{"compound": "HfSSe", "space_group": "P3m1", "method": "r²SCAN+rVV10", "calculated minimum direct band gap [eV]": 1.938}
{"compound": "Ga3Al2AsSb4", "space_group": "Imm2", "method": "PET-OMAD-S (machine-learned potential)", "formation energy per atom [eV atom⁻¹]": -0.2}
{"compound": "NiO", "system": "2D sheet, +1.5% biaxial strain in its plane", "method": "CHGNet 0.3.0 (machine-learned potential)", "strain energy per atom [meV per atom]": 2.723, "mean in-plane stress (σxx + σyy)/2 (negative in compression) [N/m]": 0.841}
{"compound": "ZrVO4", "space_group": "Pmc21", "system": "spins ferromagnetic", "method": "GGA-PBE", "remark": "doubtful: it includes the strain energy of another functional's geometry", "formation energy per atom [eV atom⁻¹]": -2.8}